- α-cristobalite SiO2(101) with 4.9 single silanols per nm², band of the Si-O stretch of OH bonded to Hf and Si (one mode per cell) at the reacting site after the step O-SiMe3* + HfCl4 → O-HfCl3* + SiMe3Cl (earlier: SiMe3(NMe2) binds at O-H and loses NMe2 as HNMe2), 1.6 nm² cell: rev-vdW-DF2 (remark: such values missed their lab check in r2SCAN+rVV10; the product may have lower forms; less sure, as it couples to atoms that were held) harmonic frequency ω 799 cm-1